crystal	space group	case	theory	remark	result
AlMo3	Pm-3n, no. 223	free-standing (100) slab, 0.93 nm thick,, 7-atomic-layer film at 300 K, mixed Al–Mo termination at each surface, current flow along the less conducting <100> direction in the film plane	PBEsol on rescaled r²SCAN geometries	not checked against measurements	ballistic conductance per width (Fermi level shifted by -0.2 eV) 8.11 G₀/nm; ballistic conductance per width (Fermi level shifted by -0.1 eV) 7.77 G₀/nm; ballistic conductance per width (Fermi level shifted by +0.1 eV) 6.79 G₀/nm; ballistic conductance per width (Fermi level shifted by +0.2 eV) 7.30 G₀/nm
Os	P63/mmc	free-standing 4.1 nm thick (0001) film, 19 atomic layers, 300 K, current along [1-100]	PBEsol + non-self-consistent spin-orbit coupling on rescaled r²SCAN geometries	not checked against measurements; a lower magnetic state may have been missed	ballistic conductance per width 60.7 G₀/nm; ballistic conductance per cross-sectional area 1.15 ×10¹⁵ S/m²; ratio to the bulk's ballistic conductance per area 1.05; ratio to the bulk's conductivity (at the same constant relaxation time) 0.975
nickel monoaluminide	Pm-3m, no. 221	free-standing (110) slab, 3.04 nm thick,, 15-atomic-layer slab, ordered O adsorption on the top side at a coverage of 8.6 × 10¹⁴ atoms/cm², conduction along [001] at 300 K	PBEsol on rescaled r²SCAN geometries	not checked against measurements	ballistic conductance per width (Fermi level shifted by -0.2 eV) 32.1 G₀/nm; ballistic conductance per width (Fermi level shifted by -0.1 eV) 32.5 G₀/nm; ballistic conductance per width (Fermi level shifted by +0.1 eV) 30.9 G₀/nm; ballistic conductance per width (Fermi level shifted by +0.2 eV) 30.7 G₀/nm
zirconium nitride	Fm-3m, no. 225	free-standing (111) slab, 1.72 nm thick,, 13 atomic layers, Zr-terminated on both sides, T = 300 K, transport along [1-21]	DFT (r2SCAN)	not checked against measurements; magnetic here, unlike the bulk, perhaps spuriously; functionals differ widely on its moments	ballistic conductance per width 13.6 G₀/nm; ballistic conductance per cross-sectional area 0.613 ×10¹⁵ S/m²; ratio to the bulk's ballistic conductance per area 0.541; ratio to the bulk's conductivity (at the same constant relaxation time) 0.272; share of the ballistic conductance in the majority spin channel 45 %
ruthenium	P63/mmc, no. 194	free-standing (11-20) slab, 1.76 nm thick,, 13-monolayer film, J ∥ [1-100], 300 K	DFT (r2SCAN)	not checked against measurements; magnetic here, unlike the bulk, perhaps spuriously; functionals differ widely on its moments	ballistic conductance per width (Fermi level shifted by -0.2 eV) 15.5 G₀/nm; ballistic conductance per width (Fermi level shifted by -0.1 eV) 16.5 G₀/nm; ballistic conductance per width (Fermi level shifted by +0.1 eV) 18.4 G₀/nm; ballistic conductance per width (Fermi level shifted by +0.2 eV) 19.7 G₀/nm
molybdenum	Im-3m, no. 229	free-standing (110) slab, 4.01 nm thick,, 18-monolayer film, J ∥ [001], 300 K	DFT (r2SCAN)	not checked against measurements	ballistic conductance per width (Fermi level shifted by -0.2 eV) 60.3 G₀/nm; ballistic conductance per width (Fermi level shifted by -0.1 eV) 61.9 G₀/nm; ballistic conductance per width (Fermi level shifted by +0.1 eV) 66.5 G₀/nm; ballistic conductance per width (Fermi level shifted by +0.2 eV) 70.1 G₀/nm
iridium	Fm-3m, no. 225	free-standing (100) slab, 1.16 nm thick,, 6-atomic-layer slab, ordered H adsorption on the top side at a coverage of 6.7 × 10¹⁴ atoms/cm², conduction along [001] at 300 K	DFT (r2SCAN)	not checked against measurements	ballistic conductance per width 21.5 G₀/nm; ballistic conductance per cross-sectional area 1.44 ×10¹⁵ S/m²; ratio to the bulk's ballistic conductance per area 0.714; ratio to the bulk's conductivity (at the same constant relaxation time) 0.501; ratio to the clean film's ballistic conductance (along the same crystal direction) 0.834
rhodium metal	Fm-3m, no. 225	free-standing (110) slab, 0.4 nm thick,, 3-monolayer film, J ∥ [001], 300 K	DFT (r2SCAN)	not checked against measurements; magnetic here, unlike the bulk, perhaps spuriously; functionals differ widely on its moments	ballistic conductance per width 7.97 G₀/nm; ballistic conductance per cross-sectional area 1.53 ×10¹⁵ S/m²; ratio to the bulk's ballistic conductance per area 0.644; ratio to the bulk's conductivity (at the same constant relaxation time) 0.400; share of the ballistic conductance in the majority spin channel 59 %
platinum	Fm-3m, no. 225	free-standing (110) slab, 0.42 nm thick,, 3-monolayer film, J ∥ [1-10], 300 K	r²SCAN on rescaled PBEsol geometries	not checked against measurements	ballistic conductance per width (Fermi level shifted by -0.2 eV) 9.69 G₀/nm; ballistic conductance per width (Fermi level shifted by -0.1 eV) 9.56 G₀/nm; ballistic conductance per width (Fermi level shifted by +0.1 eV) 8.31 G₀/nm; ballistic conductance per width (Fermi level shifted by +0.2 eV) 7.96 G₀/nm
aluminum	Fm-3m, no. 225	free-standing (111) slab, 2.3 nm thick,, 10-monolayer film, J ∥ [10-1], 300 K	DFT (r2SCAN)	not checked against measurements	ballistic conductance per width 34.7 G₀/nm; ballistic conductance per cross-sectional area 1.17 ×10¹⁵ S/m²; ratio to the bulk's ballistic conductance per area 0.849; ratio to the bulk's conductivity (at the same constant relaxation time) 0.709
MoSi2	I4/mmm	free-standing 1.81 nm thick (110) film, 8 atomic layers, 300 K, current along [1-1-1]	DFT (r2SCAN)	not checked against measurements	ballistic conductance per width 6.40 G₀/nm; ballistic conductance per cross-sectional area 0.274 ×10¹⁵ S/m²; ratio to the bulk's ballistic conductance per area 2.02; ratio to the bulk's conductivity (at the same constant relaxation time) 1.08
copper	Fm-3m, no. 225	free-standing (110) slab, 0.88 nm thick,, 7-monolayer film, J ∥ [001], 300 K	PBEsol on rescaled r²SCAN geometries	not checked against measurements	ballistic conductance per width (Fermi level shifted by -0.2 eV) 10.6 G₀/nm; ballistic conductance per width (Fermi level shifted by -0.1 eV) 10.9 G₀/nm; ballistic conductance per width (Fermi level shifted by +0.1 eV) 11.2 G₀/nm; ballistic conductance per width (Fermi level shifted by +0.2 eV) 11.3 G₀/nm